Computed values

Pt3SSe5 (R3) was studied in HSE06+D3(BJ) (remark: doubtful: it relaxed to a cell whose proportions differ from the given one's by over 8%), where its mean density of states in a window of roughly ±0.4 eV centred on E_F equals 0.162 states/eV per atom.
PdCsBr3 (No. 12) (biaxially strained by +3% in the (100) plane) was studied in r2SCAN+D3(BJ)-ATM, where its strain energy E_s equals 2.859 meV per atom and its avg. in-plane stress (+ = tension) equals 0.386 GPa.